First-principles data

When a neutral O vacancy in PuO2 (Fm-3m) (24-atom cell) is calculated with PBEsol, the average nearest-neighbor outward relaxation at the defect site is 0.060 Å and the maximum change in position of a host atom is 0.124 Å.
When a neutral vacancy on the As sublattice in B2AsP (P-4m2) (32-atom cell) is calculated with r²SCAN, the average nearest-neighbor outward relaxation at the defect site is 0.077 Å and the maximum change in position of a host atom is 0.100 Å.
We ran r²SCAN+D3(BJ) on a neutral vacancy on the B sublattice in VB2F8 (C2/m) (33-atom cell) and found that its average nearest-neighbor outward relaxation at the defect site is 0.657 Å and its maximum change in position of a host atom is 1.130 Å.
When a neutral Mg antisite on the Ag site (5-fold site) in Ba2MgAg3Sn4 (P-4m2) (30-atom cell) is calculated with r²SCAN, the average nearest-neighbor outward relaxation at the defect site is 0.089 Å and the maximum change in position of a host atom is 0.123 Å.
We ran r²SCAN on a neutral vacancy on the Fe sublattice (site 3 of 3) in HfTaFe4 (P-3m1) (36-atom cell) and found that its average nearest-neighbor outward relaxation at the defect site is -0.013 Å and its maximum change in position of a host atom is 0.174 Å.
We ran r²SCAN on a neutral vacancy on the Te sublattice in Pb3Se2Te (P-3m1) (24-atom cell) and found that its average nearest-neighbor outward relaxation at the defect site is -0.094 Å and its maximum change in position of a host atom is 0.126 Å.
We ran r²SCAN on a neutral vacancy on the Sn sublattice in Sc3Ir2NiSn3 (P31m) (27-atom cell) and found that its average nearest-neighbor outward relaxation at the defect site is 0.069 Å and its maximum change in position of a host atom is 0.126 Å.
We ran r²SCAN on a neutral Co vacancy (11-fold site) in Ti3Co2Pd2As4 (Pm) (33-atom cell) and found that its average nearest-neighbor outward relaxation at the defect site is -0.026 Å and its maximum change in position of a host atom is 0.139 Å.
We ran PBEsol on a neutral vacancy on the Mn sublattice in cesium manganese chloride (CsMnCl3) (Pm-3m) (40-atom cell) and found that its average nearest-neighbor outward relaxation at the defect site is 0.248 Å and its maximum change in position of a host atom is 0.248 Å.
We ran HSE06 on a neutral Te vacancy (site 1 of 2) in Zn4S3Te (Cm) (32-atom cell) and found that its average nearest-neighbor outward relaxation at the defect site is -0.150 Å and its maximum change in position of a host atom is 0.734 Å.
When a neutral Fe antisite on the Cu site in A-site-ordered perovskite SrFe4Cu3O12 (40-atom cell) is calculated with r²SCAN (remark: doubtful), the average nearest-neighbor outward relaxation at the defect site is -0.001 Å and the maximum change in position of a host atom is 0.118 Å.
We ran r²SCAN on a neutral vacancy on the Ta sublattice in Ta4CuGa (I422) (24-atom cell) and found that its average nearest-neighbor outward relaxation at the defect site is -0.006 Å and its maximum change in position of a host atom is 0.343 Å.
When a neutral vacancy on the O sublattice in Li3BaNb4O12 (Im-3) (40-atom cell) is calculated with r²SCAN, the average nearest-neighbor outward relaxation at the defect site is 0.128 Å and the maximum change in position of a host atom is 0.248 Å.
We ran r²SCAN on a neutral Te antisite on the As site in CrAsTe (P213) (24-atom cell) and found that its average nearest-neighbor outward relaxation at the defect site is 0.120 Å and its maximum change in position of a host atom is 0.181 Å.
We ran r²SCAN on a neutral vacancy on the Ca sublattice in Ba2Ca2As2O (I4/mmm) (35-atom cell) and found that its average nearest-neighbor outward relaxation at the defect site is 0.174 Å and its maximum change in position of a host atom is 0.241 Å.
When a neutral Si antisite on the Mg site in Mg2Pt4AlSi3 (P-4m2) (40-atom cell) is calculated with r²SCAN, the average nearest-neighbor outward relaxation at the defect site is -0.005 Å and the maximum change in position of a host atom is 0.133 Å.
We ran PBEsol on a neutral Al vacancy (12-fold site) in LuFe4Al8 (I4/mmm) (26-atom cell) and found that its average nearest-neighbor outward relaxation at the defect site is -0.043 Å and its maximum change in position of a host atom is 0.224 Å.
We ran r²SCAN on a neutral vacancy on the Ga sublattice (site 5 of 5) in Ga5Al2P7 (R3m) (42-atom cell) and found that its average nearest-neighbor outward relaxation at the defect site is -0.127 Å and its maximum change in position of a host atom is 0.136 Å.
When a neutral Ba antisite on the Mg site in Ba2Mg3Al (R-3m) (24-atom cell) is calculated with r²SCAN, the average nearest-neighbor outward relaxation at the defect site is 0.237 Å and the maximum change in position of a host atom is 0.348 Å.
We ran HSE06 on a neutral vacancy on the S sublattice (2-fold site) in Ge2TeS2 (Cc) (30-atom cell) and found that its average nearest-neighbor outward relaxation at the defect site is -0.234 Å and its maximum change in position of a host atom is 0.361 Å.
We ran r²SCAN on a neutral vacancy on the Ti sublattice in TiZrCN (R3m) (28-atom cell) and found that its average nearest-neighbor outward relaxation at the defect site is 0.135 Å and its maximum change in position of a host atom is 0.152 Å.
When a neutral vacancy on the Nb sublattice in Ti2TaNbC4 (Pmmm) (32-atom cell) is calculated with r²SCAN, the average nearest-neighbor outward relaxation at the defect site is 0.045 Å and the maximum change in position of a host atom is 0.067 Å.
When a neutral Cd vacancy (site 3 of 3) in Cd3ZnS2Te2 (P3m1) (32-atom cell) is calculated with r²SCAN, the average nearest-neighbor outward relaxation at the defect site is -0.102 Å and the maximum change in position of a host atom is 0.309 Å.
We ran r²SCAN on a neutral Te antisite on the Sb site in Y8SnSb3Te4 (R-3m) (32-atom cell) and found that its average nearest-neighbor outward relaxation at the defect site is 0.048 Å and its maximum change in position of a host atom is 0.052 Å.